Computed values

When CoAl3 (space group P63/mmc) (+2.25% uniaxial strain along [0001], other dimensions held) is calculated with rMS-RPBEl, the density of states within about 0.2 eV of the Fermi energy is 0.226 states/eV per atom, the total energy per atom referenced to zero strain is 5.875 meV per atom and the uniaxial tensile stress (negative in compression) is 5.887 GPa. When BiAuCa (space group P6_3mc) (+1.5% (0001) biaxial strain) is calculated with optB86b-vdW, the density of states within about 0.2 eV of the Fermi energy is 0.161 states/eV per atom, the total energy per atom referenced to zero strain is 4.801 meV per atom and the mean in-plane stress (negative in compression) is 1.929 GPa.